Calculated properties

Co2Zn2Ga (P4/mbm) / HSE06 / theoretical bandgap: 0.00 eV
In2ScAg3 (P4/mmm) / r2SCAN / theoretical bandgap: 0.00 eV
Ti4NiAl7 (Immm) / r2SCAN / theoretical bandgap: 0.00 eV
Ta3NbW4 (I4mm) / r2SCAN / theoretical bandgap: 0.00 eV
LaY4Al2, (11-20) surface slab, thickness t ≈ 8 Å (ordered-cell indices), Ga substitution at the outermost Al sites / HSE12 / theoretical bandgap: 0.00 eV
LaCoPdP2, (110) surface slab, film thickness ca. 8 Å, Miller indices {100} referred to the underlying tetragonal lattice / HSE06 / theoretical bandgap: 0.00 eV
Cd2Sn2BiSb3 (C2) / HSE06 / theoretical bandgap: 0.00 eV
Na2RaSnSe4 (I-42m) / HSE06 / theoretical bandgap: 2.79 eV
PbZnSeTe (P3m1), ultrathin sheet, 3L / rVV10 / theoretical bandgap: 0.28 eV
NaAgTa2N4 (I-4) / HSE06 / theoretical bandgap: 2.45 eV
SrPb2O2Br2 (P-1) / HSE06 / theoretical bandgap: 3.37 eV
CrCo2Ge (Fm-3m), (1 1 0) slab, film thickness 4.0 Å / r2SCAN (remark: doubtful) / theoretical bandgap: 0.00 eV
ZrMnGe (I4/mmm), (0 0 1) slab, film thickness 13.5 Å / HSE06 / theoretical bandgap: 0.00 eV
BaMnAs2O8 (C2/m), (100) surface, 8.1 Å film / HSE06 (remark: not the ground state) / theoretical bandgap: 2.20 eV
PtAgO2 (C2/m) / optB86b-vdW (remark: doubtful: the gap is so narrow that the bands may be crossed or inverted) / theoretical bandgap: 0.05 eV
Ni2CuAl (Pmmm), (110) surface, 4.1 Å film / PBEsol / theoretical bandgap: 0.00 eV